[r2SCAN+U] CoNiMg14O16 (Pmmm, No. 47), at 600 K: lattice thermal conductivity (a) = 16 W/(m K), lattice thermal conductivity (b) = 17 W/(m K), lattice thermal conductivity (c) = 14 W/(m K)
[HSE06 + spin-orbit coupling] YSc2N3 (P-3m1), holes: Seebeck coefficient at 300 K (doping 1e+18 per cm³) = 460 μV/K, Seebeck coefficient at 300 K (doping 1e+19 per cm³) = 274 μV/K, Seebeck coefficient at 300 K (doping 1e+20 per cm³) = 128 μV/K, Seebeck coefficient at 300 K (doping 1e+21 per cm³) = 37 μV/K
[r2SCAN+U] WScSr2O6 (R-3, No. 148): formation energy = -3.18 eV per atom
[r²SCAN] RuSbAs (Pmn2_1, No. 31): elastic constant (C44) = 133 GPa, elastic constant (C55) = 64.2 GPa, elastic constant (C66) = 117 GPa
[r²SCAN] Ca2BiTaO6 (Cmc21), at 300 K: lattice thermal conductivity within one 100 nm grain (a) = 1.0 W/(m K), lattice thermal conductivity within one 100 nm grain (b) = 0.80 W/(m K), lattice thermal conductivity within one 100 nm grain (c) = 1.3 W/(m K)
[r²SCAN] IrCuS2 (P2_1/m, No. 11) (remark: has imaginary modes): most imaginary phonon frequency = -16 cm-1, highest phonon frequency = 462 cm-1
[r2SCAN+rVV10] In2Ca2S5 (P-3m1, No. 164), at 300 K: median free path (heat carriers) = 41 nm, median speed (heat carriers) = 2.2 km/s, median lifetime (heat carriers) = 19 ps
[r2SCAN + spin-orbit coupling] YAgC2O6 (C2/c, No. 15), holes (remark: The holes are so heavy that they may hop rather than move in bands, which the calculation assumes): Seebeck coefficient at 600 K (doping 1e+18 per cm³) = 837 μV/K, Seebeck coefficient at 600 K (doping 1e+19 per cm³) = 638 μV/K, Seebeck coefficient at 600 K (doping 1e+20 per cm³) = 440 μV/K, Seebeck coefficient at 600 K (doping 1e+21 per cm³) = 239 μV/K
[r2SCAN+rVV10] ZnH2Cl2 (P42/mmc) (remark: At 298 K the displacement of H is too large for harmonic theory to hold): vibrational free energy (50 K) = 87 meV/atom, vibrational free energy (100 K) = 83 meV/atom, vibrational free energy (200 K) = 66 meV/atom, vibrational free energy (298 K) = 39 meV/atom, vibrational free energy (600 K) = -82 meV/atom, vibrational free energy (1000 K) = -297 meV/atom
[HSE06 + spin-orbit coupling] KSr4(BO3)3 (Ama2), electrons: Seebeck coefficient at 900 K (doping 1e+18 per cm³) = -548 μV/K, Seebeck coefficient at 900 K (doping 1e+19 per cm³) = -351 μV/K, Seebeck coefficient at 900 K (doping 1e+20 per cm³) = -167 μV/K
[r²SCAN] CdGa4As4S (R3m), at 600 K: frequency below which heat is carried (50%) = 57 cm-1, frequency below which heat is carried (90%) = 126 cm-1
[r²SCAN] full-Heusler GaCrCo2: net magnetic moment = 0.78 μB per atom [experiment: saturation moment per atom = 0.752 μB (L2_1 Heusler)]